First-principles data

ωB97M-V/C-PCM//B3LYP-D4 run on the aqueous oxidation of the Si-Si bond of SiH(OSiH3)2-SiH3 (a cluster model of silicon's native oxide) by ClO⁻, 3 further explicit waters, etchant at 1 mol/L, multistep oxidation (remark: this method missed its lab check) finished: ΔG_RC relative to isolated reactants (T = 25 °C) = 31.0 kJ/mol, G_rel of the 1st TS (forming Si–O bond, 25 °C, zero at separated reactants) = 33.0 kJ/mol, relative Gibbs energy of the intermediate adduct (25 °C, separated reactants taken as zero) = 14.8 kJ/mol, Gibbs energy of the second transition state relative to the separated reactants (Si-O forms, Si-Si breaks and O-Cl breaks, 25 °C) = 29.9 kJ/mol, Gibbs free energy of the product complex relative to the separated reactants at 25 °C = -505.5 kJ/mol
spin-polarized r2SCAN+rVV10 on geometries relaxed without spin run on orthorhombic (Pca2_1) Hf₀.₅Zr₀.₅O₂(001) ferroelectric capacitor with Ti-terminated TiN(111) electrodes at zero bias, 8 cation planes thick, ordered alloy, rock-salt TiN strained to fit the film, abrupt single-domain model, polarization counted from cubic fluorite, polarized from bottom to top, with one O vacancy between cation planes 5 and 6 from the bottom, on a site that is threefold in the bulk, one per 79 Å², neutral cell (remark: not checked against measurements; the film became distorted at an interface) finished: uncorrected energy cost of creating a vacancy, taking O₂ at 0 K as the reference state = 6.73 eV
rev-vdW-DF2 run on bare α-Al2O3(0001), ordered monolayer of the phosphonic acid C11H26NO3P (R-PO(OH)2 → RPO3H* + H*, R = 11-aminoundecyl, H* on a surface anion), 5.11 molecules per nm², 1 per cell (remark: this kind of calculation missed its lab check; such changes were mostly too negative; protons moved, so the layer isn't quite the equation's product; includes a rearrangement of the surface) finished: work function shift relative to the uncoated surface, from the vacuum potential step in the absence of band bending = -0.34 eV
HSE06 on r2SCAN+rVV10 geometries run on SnSSe (S-Sn-Se from the bottom) on GaSe bilayer in AbbA BaC stacking, registry given bottom first, anions in caps, strained to a shared lattice constant a (remark: not checked against measurements) finished: theoretical energy gap = 1.08 eV
r2SCAN+rVV10 run on In/Gd co-substituted wurtzite AlN with cation-site fractions of 8.33% In and 8.33% Gd, 0 GPa, one Al₄₀In₄Gd₄N₄₈ quasirandom supercell, lowest of the unconstrained ferroelectric switching paths found, 48 formula units (remark: not checked against measurements) finished: polarisation switching barrier = 82.8 meV per formula unit
PBE0-D3(BJ)/SMD//B3LYP-D4 run on the aqueous cleavage of the Si-Ge bond of SiH(OH)2-GeH3 (a cluster model of SiGe) by HF2⁻ with NH4⁺, 3 further explicit waters, etchant at 1 mol/L, its parts already together, associative path (remark: this method missed its lab check; ωB97M-V's barriers for Ge and SiGe are far above those from measured etch rates) finished: activation free energy at 25 °C (largest rise from the reactants or any earlier minimum) = 51.8 kJ/mol, log10 k (Eyring, per bond, k in s⁻¹, 25 °C, 1 M preassociated etchant) = 3.7
r2SCAN ΔSCF on r2SCAN+rVV10 geometries run on clean (001)-oriented C54 TiSi₂ surface, O atom (bonded to Si and Ti of the surface) of reacted SO2 (split into 2 × O (on Si and Ti) and S (on Si and Ti)), adsorbed at an areal density of 0.64/nm² (remark: its lab check passed, but had no case like this; the thin slab distorts; the surface is metastable, as it has a lower form; other products may be lower) finished: binding energy of the O 1s photoemission line (zero at the Fermi level, calibrated using one measured line) = 529.90 eV
DFT-LDA run on a bilayer of GaSe-type GaInSe2 (Se-Ga-In-Se from the bottom) in AbbA BaaB stacking, sites lettered from the bottom, anions in capitals (remark: not checked against measurements) finished: van der Waals gap (distance between facing atomic planes) = 3.028 Å, ΔV (top vacuum − bottom vacuum) = -451.4 mV, rigid-layer shear mode frequency = 12.8 cm^-1, rigid-layer breathing mode frequency = 25.9 cm^-1
r2SCAN molecular dynamics run on free sheet of graphene, one impact of a neutral 50 eV Ar atom, incident along the normal, on a line that passes 1.10 Å from C at the top and 1.11 Å from C at the top, slab at 0 K (remark: one trajectory, not a mean) finished: kinetic energy of the atoms remaining in or on the target in the last MD frame (420 fs) = 13.64 eV, increase in potential energy at the end of the 420 fs run = 21.97 eV, energy dissipated by the damping representing the surrounding solid by the end of the 420 fs run = 12.86 eV
GGA-PBEsol run on rock salt GaN with Li on 8.33% of the cation sites and Si on 16.7% of the cation sites, stress-free, one quasi-random Ga36Si8Li4N48 cell (remark: not checked against measurements) finished: lattice parameter a = 4.183 Å
r2SCAN-D4//ωB97X-D3(BJ) run on gaseous NiH(dmamp), name: (1-dimethylamino-2-methyl-2-propoxo)hydridonickel (remark: not checked against measurements) finished: first vertical ionization energy = 7.76 eV, IE_ad = 7.49 eV, VEA = 0.50 eV, EA_adiab = 0.77 eV, anion VDE = 1.03 eV
ωB97M-V//r2SCAN+rVV10 run on HCOOH on hydroxyl-covered wurtzite ZnO(0001), bridging OH density 5.6 nm⁻², coverage 0.92 × 10¹⁴ cm⁻², molecular state (remark: not checked against measurements; the slab has an unscreened polarization field; at best metastable, as a reacted form is lower in r2SCAN+rVV10; a bond of the surface opens) finished: binding energy to the surface (negative if bound) = -1.36 eV
DD-RSH-CAM run on ordered In₀.₅Al₀.₅P (space group P4̄m2), Nb substituting for Al (NbAl) finished: PL band width W(300 K) for electron capture by the +1 state = 0.24 eV
G0W0@ωB97X-D3(BJ)//ωB97X-D3(BJ) run on gaseous Hf(NMe2)3(OMe), name: tris(dimethylamido)(methoxo)hafnium (remark: not checked against measurements) finished: electron binding energy of occupied level 1, numbered downward from the highest with degenerate levels taken together = 8.1 eV, electron binding energy of occupied level 2, numbered downward from the highest with degenerate levels taken together = 10.2 eV, electron binding energy of occupied level 3, numbered downward from the highest with degenerate levels taken together = 11.1 eV, electron binding energy of occupied level 4, numbered downward from the highest with degenerate levels taken together = 12.8 eV, electron binding energy of occupied level 5, numbered downward from the highest with degenerate levels taken together = 13.6 eV, electron binding energy of occupied level 6, numbered downward from the highest with degenerate levels taken together = 14.8 eV
r²SCAN run on amorphous GaZnO_x (Ga/Zn = 1/5), Zn atom (bonded to 4 O; 3.29 Å from the defect) at an O vacancy with one H 2.3 Å away (charge -1; as H on metal; the missing O was bonded to 1 Ga and 3 Zn; the metals nearest to the vacant site are Zn at 1.3 Å, Ga at 1.5 Å, Zn at 2.0 Å, Zn at 2.4 Å and Zn at 3.5 Å) (remark: such values missed their lab check; a learned potential made the glass; metals trap two of the electrons, and in HSE06 such forms are almost never as stable as charge +1) finished: ⁶⁷Zn quadrupole coupling C_Q (eQV_zz/h) = 13.3 MHz, quadrupolar asymmetry parameter η_Q = 0.72
RPBE//rev-vdW-DF2 run on SiH3CH3 adsorbed on Co/Si-terminated CoSi2(110) (remark: the same calculation in rev-vdW-DF2 missed its lab check; some starts fell apart, so it may be short-lived) finished: ΔE_ads (negative for stable adsorption) = 0.16 eV, formation energy relative to CH₄(g), SiH₄(g) and H₂(g) = 0.48 eV